Simulation summary

* B3AsP2 [#44], (001) facet: r2SCAN+rVV10 (remark: may be polar) surface energy 2.18 J/m²
* LiCu3Ti2O6 [C2/m], (110) surface: DFT (r2SCAN) surface energy 0.79 J/m²
* FeCo3 [Fm-3m], (110) surface: DFT (r2SCAN) surface energy 2.45 J/m²
* ScSiO2N [#33], (012) facet: DFT (r2SCAN) surface energy 1.28 J/m²
* manganese molybdenum fluoride Mn2MoF7 [#20], (100) facet: DFT (r2SCAN) surface energy 0.61 J/m²
* WMoB [P4/mbm], (211) surface: DFT (r2SCAN) surface energy 3.23 J/m²
* Fr2Nd2MgCdPo6 [#38], (001) facet: r2SCAN+rVV10 surface energy 0.37 J/m²
* rutile SnO2, (100) facet: r2SCAN+rVV10 surface energy 1.70 J/m²
* 2H-MoS2 [#194], (0001) facet: r2SCAN+rVV10 surface energy 0.19 J/m²
* NbS3-HP, (100) facet: r2SCAN+rVV10 surface energy 0.27 J/m²
* intermetallic Ni2RhIn3 [#65], (041) facet, no spin: DFT (r2SCAN) surface energy 1.28 J/m²
* ordered AuGa1.5Al0.5 [#20], (201) facet: DFT (r2SCAN) surface energy 0.95 J/m²